{"formula": "Ta₂Ni₄O₉", "sg": "Pbcn, orthorhombic", "xc": "DFT-r2SCAN", "K_0 [GPa]": 186}
{"formula": "MgGeSb₂", "sg": "I-42d, tetragonal", "case": "sodium substituting for magnesium (NaMg)", "xc": "r2SCAN+rVV10, against HSE06's band edges", "donor ionisation energy (E_C − E_D) [eV]": 0.96, "acceptor ionization energy ΔE_A from the valence band edge [eV]": 0.04, "depth ΔE of the deepest defect level from the closer of E_c and E_v [eV]": 0.04}
{"formula": "MnCo8", "sg": "I4/mmm", "xc": "DFT-r2SCAN", "K_0 [GPa]": 195}
{"formula": "Cd₇MgO₈", "sg": "Fm-3m, cubic", "xc": "DFT-HSE06", "net spin moment [μ_B/atom]": 0.00}
{"formula": "Fe₂As (diiron arsenide)", "sg": "P4/nmm, tetragonal", "case": "(001) face", "xc": "the study of adsorption in BEEF-vdW (on RPBE's structures)", "BEEF-vdW ensemble uncertainty in the H adsorption energy [eV]": 0.16, "BEEF-vdW ensemble uncertainty in the O adsorption energy [eV]": 0.23, "BEEF-vdW error estimate for the adsorption energy of hydrogen relative to that of oxygen [eV]": 0.14}
{"formula": "CsCl-type OsTi", "case": "(210) face", "xc": "DFT-r2SCAN", "surface energy per unit area [J/m²]": 3.46}
{"formula": "Al₈In₃LuSb₁₂", "sg": "P1, triclinic", "xc": "HSEsol", "net spin moment [μ_B/atom]": 0.00}
{"formula": "CoO₂ (cobalt dioxide)", "sg": "C2/m, monoclinic", "case": "oxygen self-interstitial (Oᵢ)", "xc": "r2SCAN+U", "E_bind (single O interstitial) [eV]": -1.17, "volume change on inserting one O atom [Å3]": 9.1, "change in the cell's net magnetic moment due to a single oxygen interstitial [μB]": 0.00, "abs(ΔV) for one added O atom [Å3]": 9.12}